Simulation summary

Cs + Cs system (two neutral atoms in free space), most stable electronic state found; scalar-relativistic r2SCAN; excitation energy from the lowest to the next electron configuration found at 0.35 Å 0.03 eV; excitation energy from the lowest to the next electron configuration found at 0.5 Å 0.93 eV; excitation energy from the lowest to the next electron configuration found at 0.6 Å 0.15 eV; excitation energy from the lowest to the next electron configuration found at 0.8 Å 0.79 eV; excitation energy from the lowest to the next electron configuration found at 0.9 Å 0.35 eV; excitation energy from the lowest to the next electron configuration found at 1 Å 0.68 eV
Ir(111) slab with a p(2×2) array of O adatoms in threefold fcc positions (¼ monolayer), I atom (bonded to H, and to Ir of the surface; donating an H bond to O) of intact adsorbed HI, 0.98 nm⁻² coverage; RPBE ΔSCF on r2SCAN+rVV10 geometries (remark: not checked against measurements; at best metastable, as a reacted form is lower); I 3d5/2 binding energy shift relative to I bonded to H in gas-phase HI (work function of the adsorbate-free surface added) -1.44 eV